Within scalar-relativistic r2SCAN, the Co + Ni system (two neutral atoms in free space) (lowest-energy state found, μ > 0 for Ni(δ+) polarity) is found to have a dipole moment at a separation of 0.6 Å of -0.17 D, a dipole moment at a separation of 0.7 Å of -0.25 D, a dipole moment at a separation of 0.8 Å of -0.37 D, a dipole moment at a separation of 0.9 Å of -0.84 D, a dipole moment at a separation of 1 Å of -0.57 D and a dipole moment at a separation of 1.1 Å of -0.09 D.